Calculated properties

Crystal, Symmetry, Case, Theory, Semilocal ionisation energy [eV], Semilocal electron affinity [eV], experiment
Ba2ScO3I(100) slab, P4/nmm, atoms: as cut, r²SCAN+rVV10, 4.53, 0.96, -
CdGa2S4 (cadmium thiogallate), P-4m2, (001) surface plane, r²SCAN+rVV10, 6.52, 5.41, -
Na2PbF6, Immm, (110) surface, r²SCAN+rVV10, 9.47, 6.54, -
TlCuBeSe2(010) slab, Cmme, -, r²SCAN+rVV10, 3.59, 2.57, -
Pb2GeSiO6(0001) slab, P-31c, against: CdTe, r²SCAN+rVV10, 4.78, 1.86, -
LiSbTeO6, P312, (0001) surface, r²SCAN+rVV10, 8.09, 5.29, -
TlBiCl6(100) slab, C2/m, -, r²SCAN+rVV10, 7.79, 6.01, -
TlGaSiTe4(112) slab, I-4, against: TiO2, DFT-r2SCAN, 5.43, 3.99, -
BeAl2Te4, I-42m, (103) surface, r²SCAN+rVV10, 5.79, 4.25, -
MgGa2Se4, I-4, (100) surface, r²SCAN+rVV10, 6.97, 4.47, -
LiMgCl3(0001) slab, P-31m, -, r²SCAN+rVV10, 6.36, 0.34, -
MgAl2Se4, R-3m, (0001) surface, r²SCAN+rVV10, 5.22, 3.30, -
2H-copper scandium oxide(10-10) slab, P63/mmc, -, DFT-r2SCAN, 5.08, 2.48, -
CuBe2AlTe4, I-42m, (110) surface, r²SCAN+rVV10, 5.08, 3.31, -
SnGeS2(100) slab, P21/m, -, r²SCAN+rVV10, 4.42, 3.49, -
Cu2Al2SeS3(100) slab, Pm, against: TiO2, r²SCAN+rVV10, 4.92, 3.21, -
Nb6Mo3O18(SeO3)4(SeO4)2, C2, (001) surface, r²SCAN+rVV10, 9.06, 6.06, -
TaOF2(110) slab, Cmmm, -, r²SCAN+rVV10, 5.96, 5.64, -
MoO3 (molybdenum trioxide), R3c, (11-20) surface plane, r²SCAN+rVV10, 8.92, 6.04, "MoO3 (Pnma): ionisation energy = 9.5 eV, electron affinity = 6.4 eV"
KAs4O6I(0001) slab, P6/mmm, -, r²SCAN+rVV10, 6.20, 3.17, -
Tl3SeBr(001) slab, Pnma, -, r²SCAN+rVV10, 4.15, 3.19, -
ZnInIO6(110) slab, P42nm, against: SiC, r²SCAN+rVV10, 8.52, 7.24, -
Zn2HfTiN4(100) slab, Pmn21, -, r²SCAN+rVV10, 4.44, 2.81, -
Li2ZnGeO4 (lithium zinc germanate), I-4, (110) surface plane, r²SCAN+rVV10, 6.71, 2.97, -